Computed values

Calculations on Mg5BeS3Te3 (Cm) with GGA-PBEsol yield a me* of 0.23 mₑ. With r²SCAN, we obtain for ordered Sn1.5Si1.5N4 (Cc) a me* of 0.34 mₑ. With GGA-PBEsol, we obtain for WO3 (R-3c) (remark: doubtful) a me* of 0.25 mₑ. In experiments on WO3 (P21/c), the electron mass is 0.9 m_e (298 K, approximate value). With GGA-PBEsol, we obtain for Al2AgCuS2Te2 (P1) a me* of 0.15 mₑ. With r²SCAN, we obtain for PbCO3 (R32) (remark: doubtful) a me* of 0.88 mₑ. With rVV10, we obtain for a sheet of AsSeCl (C2/m) (3 layers) a me* of 0.25 mₑ. Calculations on a sheet of WSSe (Pm) (2 layers thick) with GLLB-SC yield a me* of 0.40 mₑ. Calculations on AgLaBaS3 (P2_1/m) with GGA-PBEsol yield a me* of 0.67 mₑ.